DFT results

Compound & System & Method & Remark & Result \\
\hline
SiH/Ru(101̄1) & - & RPBE//rev-vdW-DF2 & the same calculation in rev-vdW-DF2 missed its lab check & E_form using SiH₄ gas and H₂ gas as references -1.97 eV \\
atomic Si adsorbed on Mo(110) precovered with 14.3 Si per nm² & 1.12 nm² cell & r2SCAN+rVV10//rev-vdW-DF2 & the same calculation in rev-vdW-DF2 missed its lab check on clean surfaces; the surface itself rearranges; the layer rearranges into a higher form than its reference, and a lower one may exist & E_form using SiH₄ gas and H₂ gas as references -0.24 eV; E_ads − E_ads(clean surface), positive if weaker 0.96 eV \\